Simulation summary

r2SCAN+U, with faces that a learned potential relaxed and DFT didn't run on AgTaWO₆ (No. 146) finished: 5 nm particle formation energy from slabs optimized with a machine learning potential rather than DFT = -2.144 eV/atom